DFT results

## 4H-silicon carbide, scandium atom occupying a silicon lattice site, Wyckoff 2a site, 4-fold coordinated by C, mean neighbour distance 1.88 Å
hybrid DFT (HSE06) results
dNN(Sc–C) at q = 0: 2.09 Å
Sc displacement from the ideal lattice site, charge state 0: 0.16 Å
dNN(Sc–C) at q = -1: 2.10 Å
Sc displacement from the ideal lattice site, charge state -1: 0.07 Å